Simulation summary

Cd2MnZnTe4 (Cm) by PBEsol => V/N 32 Å^3/atom
ordered NaAlSi<sub>0.5</sub>Sn<sub>0.5</sub> (No. 99) by PET-OMat-S (machine-learned potential) => V/N 23 Å^3/atom